Calculated properties

compound  space group  system  functional  remark  result
gaseous InO(OH)  -  name: hydroxooxoindium  binary-encounter-Bethe (BEB) theory on Hartree-Fock orbitals with an ωB97M-V threshold  this method missed its lab check  maximum total electron ionization cross section σ_max 7.80 Å²
initially bare amorphous HfO2, then modified (O replaced by 2 Cl: 0.8 per nm²)  -  recoil ejection of HfCl from the surface, kick along the outward normal to the group HfCl as a whole with ligands that it shared with its neighbours, which has 5 Hf-O and 1 Cl-Hf bonds to the surface and whose Hf lies 1.50 Å below the highest atom, 1.19 nm² cell at 0 K  r²SCAN+rVV10 on r²SCAN geometries  not checked against measurements; a learned potential made the glass  single-point removal energy of neutral HfCl with no geometry optimization 20.94 eV
vapor-phase conversion of TaF5 to Ta(CH3C(O)O)F4 by protonolysis with CH3C(O)OH (byproduct HF)  -  -  ωB97X-D3(BJ)  -  ΔS of reaction at 1 bar and 298 K -30.1 J/(mol K); zero-point energy difference (products minus reactants) -7.5 kJ mol⁻¹
OH adsorbed on bare Ag(111)  -  coverage 0.87 per nm², intact  rev-vdW-DF2  the same calculation in r2SCAN+rVV10 missed its lab check  E_ads (negative for stable adsorption) -2.68 eV
a-InGaO (In:Ga = 1:5)  -  Ga atom (bonded to 4 O; 2.33 Å from the defect) at an O vacancy with two H 4.0 and 5.8 Å away (charge +2; as one H on metal and a hydroxyl; the missing O was bonded to 3 Ga; the metals nearest to the vacant site are Ga at 2.1 Å, Ga at 2.2 Å, Ga at 2.6 Å, Ga at 2.8 Å and Ga at 3.0 Å)  r²SCAN  such values missed their lab check; a learned potential made the glass; includes a lasting rearrangement of the glass  ⁷¹Ga C_Q 27.0 MHz; electric field gradient asymmetry parameter 0.87
amorphous Al2O3/amorphous In3GaZn2O8 heterostructure  -  O atom (bonded to 1 H at 0.99 Å, 1 Al at 1.75 Å and 1 In at 2.17 Å; bonded to the added H; 0.7 Å into the amorphous In3GaZn2O8 from the interface) at an O vacancy with added H (charge +3; 1.2 Å into the amorphous In3GaZn2O8 from the interface) in a stack  HSE06 ΔSCF  atoms' shifts narrowly missed their lab check; one small model of the interface; includes a wider rearrangement of the stack; atoms move off their sites; the passivant doesn't stay bonded at the defect  oxygen 1s binding energy minus its average over the interior of the amorphous In3GaZn2O8 lacking the defect 3.52 eV
Al3Pd2  #164  isolated [2-1-10] nanowire with a diameter of 0.98 nm, made, 20 atoms per unit cell, composition Al12Pd8, T = 300 K, transport along the wire axis  RPBE on rescaled r²SCAN geometries  not checked against measurements  ballistic conductance 7.76 G₀; ballistic conductance normalised to cross-sectional area 0.775 ×10¹⁵ S/m²; ballistic conductance per area normalized to the bulk value 1.42; CRTA conductivity divided by the bulk value at identical τ 1.16
loss of one H atom from adsorbed BHCl to the Rh(100) surface, leaving BCl* and H*  -  -  rev-vdW-DF2  the saddle is mainly another motion than the bond's breaking  TS B···H distance (bond cleavage) 1.23 Å; abs(ν_imag) at the TS, rigid slab 353 cm⁻¹; q_ads(TS), net Bader charge -0.05 e; zero-point vibrational energy correction to the forward reaction barrier -0.04 eV
wurtzite GaN  P63mc  Re on Ga's site, charge +2, spin 1, about C3v symmetry, nucleus: Ga with 4 N at 1.93 to 2.03 Å, 3.27 Å from the atom with the most spin, mean of 3 alike  HSE  the isotropic part lacks core polarization  isotropic hf interaction constant a of ⁶⁹Ga 28.3 MHz; dipolar hyperfine coupling T(⁶⁹Ga) (A∥ = A_iso + 2T) 3.16 MHz
tetragonal (P42/nmc) ZrO2 co-doped with 3.12 at.% Mg and 6.25 at.% Ta (cation basis)  -  unstressed, disorder represented by a single Zr29Ta2MgO64 quasirandom cell  HSE06 on r²SCAN+rVV10 geometries  not checked against measurements  calculated band gap E_g (counting any defect levels) 5.55 eV
gas-phase oxygen transfer Ir(hfac)(CO) + N2O → IrO(hfac)(CO) + N2  -  hfac: hexafluoroacetylacetonate  PW6B95-D3(BJ)//ωB97X-D3(BJ)  the same calculation in ωB97M-V missed its lab check on activation energies; strong spin-orbit coupling is left out; a far lower saddle may exist  enthalpic barrier at 298 K from infinitely separated reactants along the singlet reaction path -0.7 kJ mol⁻¹
transition state of the gas-phase ligand exchange TaH3Cp2 + AlCl3 → TaH3CpCl + AlCpCl2  -  step 2 of 2 on the singlet surface  ωB97X-D3(BJ)  -  aluminum–carbon distance for the bond that the reaction forms 2.03 Å; Al-C MBO (bond formed on reaction) 0.98